Simulation summary

Sc2GeSe (R-3m) / r²SCAN+rVV10 / cell volume per atom 20.7 Å³/atom
chalcopyrite zinc silicon arsenide / HSE06 / computed band gap 1.75 eV [expt.: band gap = 1.74 eV (chalcopyrite, 298 K, pseudodirect)]
Tl3PmSe3 (P21/m) / HSE06 (remark: 4f levels left out) / computed smallest direct band-gap energy E_g,dir 1.93 eV / computed band-gap energy (incl. SOC) 1.34 eV
α-B2O3 (P3121) / the RPA on formation and cohesion (on r²SCAN's orbitals) / energy of formation from the elements within the RPA -2.58 eV per atom / atomisation energy per atom within the random phase approximation (RPA) 6.29 eV per atom [expt.: formation enthalpy = -1272.8 kJ/mol (α (hexagonal), single crystal), cohesive energy = 6.4718 eV per atom (hexagonal, 0 K)]